| Crystal | Case | Theory | Remark | Result |
|---|---|---|---|---|
| α-quartz SiO2(0001) with 9.7 F per nm² | etch step (*O)2SiF2 + HF(g) + HF(g) → (*O)SiF3 + *OH + HF(g) (HF breaking the Si-O back bond, with a second HF as the proton's relay), 1.44 nm² cell | r2SCAN+rVV10 | one edge is a state of the slab's back | highest occupied level of the slab relative to the vacuum level before reaction -9.36 eV; LUMO level of the slab before the etch step (E$_{vac}$ = 0) -2.79 eV; highest occupied energy level of the slab relative to vacuum after the reaction step and removal of any gaseous product -9.41 eV; E$_{LUMO}$ − E$_{vac}$ of the slab (after the step, any gaseous product desorbed) -2.85 eV |
| hydrogen-terminated (001) surface of GaP with 2×2 periodicity | reaction As2(g) → As2* (adsorption of a growth species), one H on each dimer, 1.18 nm² cell | r2SCAN+rVV10 | its k-points omit Γ, so the gap may be too wide | highest occupied level of the slab (before adsorption, relative to vacuum) -5.05 eV; lowest unoccupied level of the slab (before adsorption, relative to vacuum) -3.16 eV; highest occupied level of the slab (with the molecule adsorbed, relative to vacuum) -5.03 eV; lowest unoccupied level of the slab (with the molecule adsorbed, relative to vacuum) -3.98 eV |
| H-Si(110) surface with each top Si atom singly terminated | etch step (*Si)(*SiH)2SiF + HF(g) + HF(g) → (*Si)(*SiH)SiF2 + *SiH2 + HF(g) (HF breaking the Si-Si chain bond, with a second HF as the proton's relay), computational cell spanning 1.25 nm² in the surface plane | r2SCAN+rVV10 | its k-points omit Γ, so the gap may be too wide | highest occupied level of the slab relative to the vacuum level before reaction -5.45 eV; LUMO level of the slab before the etch step (E$_{vac}$ = 0) -3.37 eV; highest occupied energy level of the slab relative to vacuum after the reaction step and removal of any gaseous product -5.50 eV |
| H-Ge(111) surface with each top Ge atom singly terminated | etch step (*Ge)3GeH + HCl(g) → (*Ge)2GeHCl + *GeH (HCl breaking the Ge-Ge back bond), computational cell spanning 1.25 nm² in the surface plane | r2SCAN+rVV10 | its k-points omit Γ, so the gap may be too wide | highest occupied level of the slab relative to the vacuum level before reaction -4.69 eV; LUMO level of the slab before the etch step (E$_{vac}$ = 0) -3.21 eV |